Formula	Method	Remark	Result
CuAlS₂(101) covered by Ni₃S₂(011̄2)	r2SCAN+rVV10	this method failed a lab check: work of separation	separation work 0.767 J/m²
LaInO₃(001) covered by PtGe₂(110)	r2SCAN+rVV10	this method failed a lab check: work of separation	separation work 1.29 J/m²
Y₂Ti₂O₇(110) covered by SrZrN₂(101̄4)	r2SCAN+rVV10	-	separation work 1.48 J/m²; shortest interatomic distance across the interface 1.82 Å; interfacial dipole -0.584 eV
BaNb₇O₉(001) covered by Mo₃Ge(100)	r2SCAN+rVV10	-	separation work 1.79 J/m²; shortest interatomic distance across the interface 2.21 Å; CPD 0.965 eV
polar orthorhombic ZrO₂(110) covered by cubic C(100), lattice match 3	r2SCAN+rVV10	-	separation work 2.32 J/m²; shortest interatomic distance across the interface 1.39 Å; interfacial dipole 2.61 eV
Fm-3m Ag(111) on Cmmm Nb5B6(010), fit 2	r2SCAN+rVV10	-	separation work 2.84 J/m²; shortest interatomic distance across the interface 2.76 Å; CPD 0.568 eV
NbIr₃(110) covered by LaPb₃(110)	r2SCAN+rVV10	-	separation work 3.13 J/m²; shortest interatomic distance across the interface 2.70 Å; CPD -0.815 eV
MgBe₂N₂(0001) covered by SrO(100)	r2SCAN+rVV10	-	separation work 0.780 J/m²; shortest interatomic distance across the interface 1.69 Å; interfacial dipole -2.52 eV